| formula | symmetry | functional | result |
|---|---|---|---|
| triclinic H2Te2S4 | P1 | r2SCAN+rVV10 | nearest neighbours (H–S) 1.36 Å; nearest neighbours (Te–S) 2.34 Å |
| cubic VFeCoGe | F-43m | DFT-r2SCAN | nearest neighbours (Fe–Ge) 2.47 Å; nearest neighbours (V–Co) 2.47 Å; nearest neighbours (V–Fe) 2.47 Å |
| Ti2NiZn2 | P4/nmm | DFT-r2SCAN | nearest neighbours (Ni–Zn) 2.51 Å; nearest neighbours (Ti–Ni) 2.54 Å; nearest neighbours (Zn–Zn) 2.62 Å; nearest neighbours (Ti–Zn) 2.74 Å |
| triclinic Ba(AsF6)2 (barium hexafluoroarsenate) | P1 | r2SCAN+rVV10 | nearest neighbours (As–F) 1.68 Å; nearest neighbours (Ba–F) 2.76 Å |
| cubic Na6ZnBr6Cl2 | Fm-3m | r2SCAN+rVV10 | nearest neighbours (Zn–Br) 2.65 Å; nearest neighbours (Na–Cl) 2.87 Å |
| monoclinic C14H20N2O3 | C2 | r2SCAN+rVV10 | nearest neighbours (H–O) 0.99 Å; nearest neighbours (H–N) 1.02 Å; nearest neighbours (C–H) 1.08 Å; nearest neighbours (C–O) 1.23 Å; nearest neighbours (C–C) 1.39 Å |
| rhombohedral ZnTi2(PO4)3 | R-3c | r2SCAN+U | nearest neighbours (P–O) 1.52 Å; nearest neighbours (Ti–O) 1.91 Å; nearest neighbours (Zn–O) 2.16 Å |
| Pb2IF3 | Cmcm | DFT-r2SCAN | nearest neighbours (Pb–F) 2.23 Å; nearest neighbours (I–F) 3.68 Å |
| monoclinic TaV5C6 | C2/m | DFT-r2SCAN | nearest neighbours (V–C) 2.05 Å; nearest neighbours (Ta–C) 2.15 Å |
| orthorhombic TiIr2 | Cmmm | DFT-r2SCAN | nearest neighbours (Ti–Ir) 2.65 Å |
| tetragonal EuZn2PN4 | I-42m | DFT-r2SCAN | nearest neighbours (P–N) 1.65 Å; nearest neighbours (Zn–N) 2.05 Å; nearest neighbours (Eu–N) 2.44 Å |
| tetragonal TiAgAuIn | I-4m2 | DFT-r2SCAN | nearest neighbours (Ag–In) 2.87 Å; nearest neighbours (Ti–Ag) 2.87 Å; nearest neighbours (Ti–Au) 2.87 Å |
| tetragonal Ag4Zn15Al | P4/mmm | DFT-r2SCAN | nearest neighbours (Ag–Zn) 2.74 Å; nearest neighbours (Zn–Al) 2.74 Å; nearest neighbours (Zn–Zn) 2.74 Å |
| cubic HfTaAl4 | F-43m | DFT-r2SCAN | nearest neighbours (Al–Al) 2.58 Å; nearest neighbours (Hf–Al) 3.03 Å; nearest neighbours (Ta–Al) 3.03 Å |
| monoclinic C4H10CaN2O10 | C2/c | r2SCAN+rVV10 | nearest neighbours (O–H) 0.98 Å; nearest neighbours (C–H) 1.09 Å; nearest neighbours (O–N) 1.22 Å; nearest neighbours (Ca–O) 2.34 Å |
| tetragonal K2BaRuO4 | I-4m2 | DFT-r2SCAN | nearest neighbours (Ru–O) 1.88 Å; nearest neighbours (K–O) 2.56 Å; nearest neighbours (Ba–O) 2.86 Å |
| tetragonal Sr4MnAs4 | P42/nmc | r2SCAN+rVV10 | nearest neighbours (Mn–As) 2.42 Å; nearest neighbours (Sr–As) 3.17 Å |
| tetragonal YScRh2 | P4/mmm | DFT-r2SCAN | nearest neighbours (Sc–Rh) 2.80 Å; nearest neighbours (Y–Rh) 2.95 Å |
| V2CoPt3 | Cmmm | DFT-r2SCAN | nearest neighbours (V–Co) 2.68 Å; nearest neighbours (V–Pt) 2.68 Å; nearest neighbours (Co–Pt) 2.70 Å |
| cubic CaLaZnGe | F-43m | DFT-r2SCAN | nearest neighbours (Ca–Zn) 3.19 Å; nearest neighbours (La–Ge) 3.19 Å; nearest neighbours (La–Zn) 3.19 Å |
| rhombohedral MgIn12Ga7 | R-3 | DFT-r2SCAN | nearest neighbours (Ga–Ga) 2.68 Å; nearest neighbours (In–Ga) 2.85 Å; nearest neighbours (Mg–Ga) 3.00 Å |
| orthorhombic Ni5Pt6Ga | Immm | DFT-r2SCAN | nearest neighbours (Ni–Pt) 2.60 Å; nearest neighbours (Pt–Ga) 2.64 Å |
| In2SnSiP4 | Fmm2 | DFT-r2SCAN | nearest neighbours (Si–P) 2.23 Å; nearest neighbours (In–P) 2.55 Å; nearest neighbours (Sn–P) 2.70 Å |
| tetragonal Hf2ZrInB | P4/mmm | DFT-r2SCAN | nearest neighbours (Hf–B) 2.29 Å; nearest neighbours (Zr–B) 2.32 Å; nearest neighbours (Zr–In) 3.24 Å |